We ran r2SCAN+rVV10//rev-vdW-DF2 on the reaction HCHO* → CH2* + O* on Mo(110) precovered with 8.9 Cl per nm² (1.12 nm² cell) (remark: the same calculation in rev-vdW-DF2 missed its lab check on clean surfaces' barriers; the layer rearranges into a higher form than its reference, and a lower one may exist; any barrier to entering the layer is left out) and found that its transition-state energy referenced to the vapour-phase reactant is -0.37 eV.